Computed values

low-density amorphous InGaZnO₄ (4.75 g/cm³), In atom (bonded to 5 O; 3.65 Å from the defect) at interstitial H (charge -1; as a hydroxyl; nearest metals Ga at 2.4 Å, Ga at 2.5 Å, Zn at 2.5 Å, Zn at 3.2 Å and In at 3.4 Å) by DFT (r2SCAN) (remark: not checked against measurements; a learned potential made the glass; metals trap two of the electrons, and in HSE06 such forms are almost never as stable as charge +1; includes a lasting rearrangement of the glass; without the cell's charged background, about 0.2 eV higher per unit of positive charge; with the core hole its sign may differ) => In 1s binding energy shift in the initial-state approximation, relative to the In mean in the pristine film 0.23 eV, defect-induced initial-state shift in the In 1s binding energy of the same atom 0.13 eV